Within r2SCAN, the rhombohedral Hf<sub>2</sub>W<sub>3</sub>Re(21-31) surface (R-3m, #166) is found to have a surface energy of 3.4 J m-2.

Within r2SCAN, monoclinic Pd<sub>3</sub>Hg<sub>7</sub> (P2<sub>1</sub>/m, #11) is found to have a density of 12.52 g/cm3, an E<sub>hull</sub> (compound itself excluded from the hull) of 21 meV per atom, a cohesive energy of 1.70 eV atom⁻¹ and a N(E<sub>F</sub>) of 0.37 per eV per atom.